Simulation summary

* Ti₆Sr₂O₁₁N₂ (Cm, No. 8): HSE06 theoretical band gap 3.1 eV